DFT results

Within RPBE, TaGe (space group F-43m) is found to have a density of states within about 0.2 eV of the Fermi level of 0.846 states/eV per atom, a mean Fermi velocity of 3.708 10⁵ m/s and an elastic constant C44 of -12.05 GPa.
hexagonal NbP (space group P-6m2) was studied in WC, where its density of states within about 0.2 eV of the Fermi level equals 0.254 states/eV per atom, its mean Fermi velocity equals 3.149 10⁵ m/s and its energy relative to the I41md structure equals 9.36 meV/atom.
Within LDA, hexagonal MoReS₂Se₂ (space group P-6m2) (+1.6% biaxial strain in the (0001) plane) is found to have a density of states within about 0.2 eV of the Fermi level of 0.465 states/eV per atom.
trigonal CdHgAsCl (space group P3m1) (at 0.5 GPa) was studied in PBE, where its density of states within about 0.2 eV of the Fermi level equals 0.163 states/eV per atom.